| compound | system | method | remark | O 1s core-level shift (CLS) from the mean O binding energy in the pristine film [eV] |
|---|---|---|---|---|
| amorphous InGaZnO4 of low density (5.24 g/cm³) | O atom (neighbours Ga at 1.85 Å (which has 4 O), Zn at 2.10 Å (4 O), In at 2.22 Å (5 O), In at 2.25 Å (5 O)), defect-free, quenched sample 7 | HSE06 ΔSCF on r²SCAN geometries | not checked against measurements; a learned potential made the glass | -0.07 |